DFT results

formula	space group	method	remark	energy of mixing from In6Sb3Te2Se and In6Bi3Te2Se in the C2/m structure [meV/atom]
In₆BiSb₂Te₂Se	C2/m, monoclinic	GAM	doubtful: the cell and its end members may not have kept one structure	-0.649